Y2CuAgC (space group #123) was studied in DFT (PBEsol), where its N(E) within ~0.2 eV of EF equals 0.743 states/eV per atom, its Hill-averaged shear modulus GH equals 45.63 GPa, its aggregate Young's modulus Y (VRH) equals 119.1 GPa, its stiffness matrix element C11 equals 193.0 GPa, its stiffness matrix element C12 equals 45.14 GPa and its stiffness matrix element C13 equals 55.77 GPa.
BaCuO2 (space group P4/mmm) was studied in r2SCAN+D3(BJ), where its N(E) within ~0.2 eV of EF equals 0.177 states/eV per atom and its mean carrier speed at the Fermi energy equals 6.869 10⁵ m/s.
Ba2Au (space group #166) (on the lattice of Ba2Pt) was studied in DFT (r2SCAN), where its N(E) within ~0.2 eV of EF equals 0.971 states/eV per atom, its mean carrier speed at the Fermi energy equals 3.646 10⁵ m/s, its free-carrier plasma energy averaged over all directions equals 3.043 eV, its intraband plasma frequency ωp (E ∥ ab) equals 2.739 eV, its ωp ∥ c equals 3.574 eV and its directionally averaged resistivity–mean free path product equals 21.99 10⁻¹⁶ Ω m².
LaPdGeC (space group #129) was studied in r2SCAN+D3(BJ)-ATM, where its N(E) within ~0.2 eV of EF equals 0.368 states/eV per atom.
Within vdW-DF3-opt2, TiAgAl (space group #71) is found to have a N(E) within ~0.2 eV of EF of 0.944 states/eV per atom.
Cu6MgAl (space group #225) was studied in DFT (r2SCAN), where its N(E) within ~0.2 eV of EF equals 0.289 states/eV per atom.
CuScSn (space group #186) (on the lattice of CuTiSn) was studied in DFT (PBEsol), where its N(E) within ~0.2 eV of EF equals 0.616 states/eV per atom.
Within DFT (PBEsol), TaCoIrAl (space group Pmmm) is found to have a N(E) within ~0.2 eV of EF of 0.734 states/eV per atom, a mean carrier speed at the Fermi energy of 3.525 10⁵ m/s, a near-EF spin polarization of 22.37 % and a largest local spin magnetic moment μ_spin of 0.510 Bohr magnetons.
Within LDA+U, iridium(VI) oxide (IrO3) (space group #182) is found to have a N(E) within ~0.2 eV of EF of 0.620 states/eV per atom.
Within hybrid DFT (HSE06), FeSi2 (space group Fm-3m) (-1% biaxial strain in the (111) plane) is found to have a N(E) within ~0.2 eV of EF of 0.619 states/eV per atom, a mean carrier speed at the Fermi energy of 5.657 10⁵ m/s, an energy difference ΔE with respect to the unstrained lattice of -0.517 meV/atom and an average in-plane normal stress (+ tensile, − compressive) of 0.197 GPa.
Within hybrid DFT (HSE06), Ca2ZnGa3Al4 (space group P-4m2) is found to have a N(E) within ~0.2 eV of EF of 0.149 states/eV per atom.
Within optB88-vdW, MgHf2Ir (space group Fm-3m) is found to have a N(E) within ~0.2 eV of EF of 0.917 states/eV per atom and a mean carrier speed at the Fermi energy of 2.808 10⁵ m/s.
Li5Se (space group #189) (on the lattice of Ag5Se) was studied in DFT (PBEsol), where its N(E) within ~0.2 eV of EF equals 0.327 states/eV per atom, its free-carrier plasma energy averaged over all directions equals 3.019 eV, its intraband plasma frequency ωp (E ∥ ab) equals 2.779 eV, its ωp ∥ c equals 3.450 eV, its directionally averaged resistivity–mean free path product equals 25.20 10⁻¹⁶ Ω m² and its resistivity–mean free path product in the basal plane equals 29.25 10⁻¹⁶ Ω m².
B2 PdCu (space group Pm-3m) was studied in hybrid DFT (HSE06), where its N(E) within ~0.2 eV of EF equals 0.195 states/eV per atom and its mean carrier speed at the Fermi energy equals 10.44 10⁵ m/s.
HfRuCuSi2 (space group I-4m2) (+0.75% biaxial strain in the (001) plane) was studied in TM, where its N(E) within ~0.2 eV of EF equals 0.654 states/eV per atom, its energy difference ΔE with respect to the unstrained lattice equals 1.070 meV/atom and its average in-plane normal stress (+ tensile, − compressive) equals 1.761 GPa.
MgTaF6 (space group #225) was studied in DFT (PBEsol), where its N(E) within ~0.2 eV of EF equals 1.650 states/eV per atom, its Hill-averaged shear modulus GH equals 32.04 GPa, its aggregate Young's modulus Y (VRH) equals 84.81 GPa, its stiffness matrix element C11 equals 197.3 GPa, its stiffness matrix element C12 equals 21.43 GPa and its stiffness matrix element C44 equals 13.70 GPa.
ThCr2Si2-type LaNi2As2 (-0.75% biaxial strain in the (001) plane) was studied in r2SCAN-L, where its N(E) within ~0.2 eV of EF equals 0.569 states/eV per atom.
V3Mo3Sn2 (space group #155) was studied in hybrid DFT (HSE06), where its N(E) within ~0.2 eV of EF equals 0.364 states/eV per atom.
ZrHfAg (space group #129) (on the lattice of ZrTaAg) was studied in HISS+SOC, where its N(E) within ~0.2 eV of EF equals 0.894 states/eV per atom.
Au4CuIn (space group P3m1) was studied in DFT (r2SCAN), where its N(E) within ~0.2 eV of EF equals 0.264 states/eV per atom, its free-carrier plasma energy averaged over all directions equals 6.731 eV, its intraband plasma frequency ωp (E ∥ ab) equals 6.659 eV, its ωp ∥ c equals 6.872 eV, its directionally averaged resistivity–mean free path product equals 12.07 10⁻¹⁶ Ω m² and its resistivity–mean free path product in the basal plane equals 11.50 10⁻¹⁶ Ω m².
VWRhNi (space group #47) was studied in DFT (r2SCAN), where its N(E) within ~0.2 eV of EF equals 0.606 states/eV per atom, its mean carrier speed at the Fermi energy equals 4.675 10⁵ m/s, its Hill-averaged shear modulus GH equals 121.0 GPa, its aggregate Young's modulus Y (VRH) equals 315.8 GPa, its Poisson's ratio (Hill) equals 0.305 and its longitudinal wave velocity of the polycrystalline aggregate equals 5.870 km s⁻¹.
Within r2SCAN+SOC, NbPt2Ge3 (space group #6) is found to have a N(E) within ~0.2 eV of EF of 0.396 states/eV per atom.
GeNb3C3Sn (space group Pmm2) was studied in r2SCAN+SOC, where its N(E) within ~0.2 eV of EF equals 0.466 states/eV per atom.
ZnSnSbBi (space group #160) was studied in DFT (LDA), where its N(E) within ~0.2 eV of EF equals 0.177 states/eV per atom, its mean carrier speed at the Fermi energy equals 5.833 10⁵ m/s, its Hill-averaged shear modulus GH equals 18.29 GPa, its aggregate Young's modulus Y (VRH) equals 48.41 GPa, its stiffness matrix element C11 equals 74.02 GPa and its stiffness matrix element C12 equals 39.79 GPa.
Y2NiZnSi2 (space group #25) (at 10 GPa) was studied in DFT (PBEsol) (remark: doubtful: it relaxed to a cell whose proportions differ from the given one's by over 8%), where its N(E) within ~0.2 eV of EF equals 0.477 states/eV per atom.
AuIn2Sn2Sb (space group #166) was studied in DFT (r2SCAN), where its N(E) within ~0.2 eV of EF equals 0.383 states/eV per atom, its free-carrier plasma energy averaged over all directions equals 7.395 eV, its intraband plasma frequency ωp (E ∥ ab) equals 7.865 eV, its ωp ∥ c equals 6.350 eV, its directionally averaged resistivity–mean free path product equals 10.42 10⁻¹⁶ Ω m² and its resistivity–mean free path product in the basal plane equals 9.634 10⁻¹⁶ Ω m².
Hg2Cu3S3Te2 (space group #160) was studied in r2SCAN+D3(BJ)-ATM, where its N(E) within ~0.2 eV of EF equals 0.593 states/eV per atom.
MoRu5 (space group #189) was studied in LAK, where its N(E) within ~0.2 eV of EF equals 0.803 states/eV per atom.
TbRu2B2 (space group #139) was studied in DFT (r2SCAN), where its N(E) within ~0.2 eV of EF equals 1.216 states/eV per atom, its near-EF spin polarization equals -65.68 %, its Hill-averaged shear modulus GH equals 52.65 GPa, its aggregate Young's modulus Y (VRH) equals 138.7 GPa, its stiffness matrix element C11 equals 260.1 GPa and its stiffness matrix element C12 equals 115.9 GPa.
ZrSnTe4 (space group #156) was studied in vdW-DF3-opt1, where its N(E) within ~0.2 eV of EF equals 0.422 states/eV per atom.
Within DFT (LDA), ZrGa2Ge (space group P4/mmm) is found to have a N(E) within ~0.2 eV of EF of 0.440 states/eV per atom.
Within hybrid DFT (HSE06), BaPtP (space group P-6m2) is found to have a N(E) within ~0.2 eV of EF of 0.417 states/eV per atom and a mean carrier speed at the Fermi energy of 6.241 10⁵ m/s.